vanadium(IV) oxide(M), bands: r2scan, kelvin: 600; r2SCAN+DMFT on the frontier bands at 600 K, paramagnetic; Eg (paramagnetic, frontier-band DMFT): 1.4 eV; long-lived local moment from DMFT on the frontier bands: 1 μ_B [experimental value: VO2 (P21/c): band gap = 0.6 eV (298 K)]
YCrO4 (space group I41/amd), bands: r2scan, kelvin: 600; r2SCAN+DMFT on the frontier bands at 600 K, paramagnetic; Eg (paramagnetic, frontier-band DMFT): 2.7 eV; long-lived local moment from DMFT on the frontier bands: 1 μ_B
Y2VO5 (space group C2/c); r2SCAN+DMFT on the frontier bands at 600 K, paramagnetic; Eg (paramagnetic, frontier-band DMFT): 2.7 eV; long-lived local moment from DMFT on the frontier bands: 1 μ_B